First-principles data

PtVB5P6O26 [#30] by DFT-HSE06 => calculated band gap 1.9 eV
Ge9O3N10 [#173] by DFT-r2SCAN => formation energy -0.4 eV per atom
olivine Fe2GeS4(001) surface by DFT-r2SCAN => surface energy 0.5 J/m²
calcium cobalt oxide (CaCo2O4) [#11] by DFT-r2SCAN => shear modulus 77 GPa, Young's modulus 200 GPa
rocksalt TiN [#225] by DFT-r2SCAN => formation energy -1.9 eV per atom; vs experimental value: formation enthalpy = -336 kJ/mol (NaCl type, 298 K)
iron oxide (FeO) [#131] by r2SCAN+U => magnetic moment 0.0 μB per atom
Ge3As2P [#12] by DFT-HSE06 => calculated least direct gap 0.91 eV
LaBiTh2O4 [P4/nmm] by DFT-HSE06 => magnetic moment 0.0 μB per atom
chromium manganese silicide (CrMnSi4) [#3] by DFT-r2SCAN => density 5.25 g/cm³, cohesive energy 4.42 eV/atom
InGeSiAs [#31] by r2SCAN+rVV10 => calculated band gap 0.7 eV
TmSiO(10-12) surface [#186] by DFT-r2SCAN (remark: may be polar) => surface energy 1.3 J/m²
Na2Si2S5 [Pbcn] by DFT-HSE06 => calculated band gap 4.3 eV
NaSiN(0001) surface [#160] by r2SCAN+rVV10 (remark: may be polar) => surface energy 1.0 J/m²
titanium tantalum tungsten nitride (TiTa2W2N3) [#139] by DFT-r2SCAN => shear modulus 176 GPa, Young's modulus 448 GPa
InBP2 [#122] by DFT-HSE06 => calculated band gap 1.4 eV
Sr4Sb2Se [Cc], carriers: both by HSE06 with spin-orbit coupling where it matters, over all directions => electron effective mass 0.34 electron masses
Ba2Zn2BrF7(110) surface [#11] by DFT-r2SCAN => surface energy 0.5 J/m²
TlBi2 [Cmmm], no spin by r2SCAN+rVV10 => formation energy 0.0 eV per atom
Rb-Ga-Al-Sn compound Rb2GaAlSn4 [#122], (001) facet by DFT-r2SCAN => work function 2.5 eV
calcium gallium oxide (CaGa2O4) [#33], (110) facet by DFT-r2SCAN => surface energy 0.9 J/m²
Sn2TeSe(010) surface [#14] by r2SCAN+rVV10 => ionization energy 4.5 eV
Dy-Ir-Be compound DyIr3Be2 [#191] by DFT-r2SCAN => shear modulus 82 GPa, Young's modulus 217 GPa
half-Heusler TiNiSn by DFT-r2SCAN => lattice thermal conductivity in its best direction at 300 K by the Boltzmann equation in r2SCAN 17.69 W/(m K)
Zn-Ga-Al compound Zn4GaAl [#164] by DFT-r2SCAN => bulk modulus 85 GPa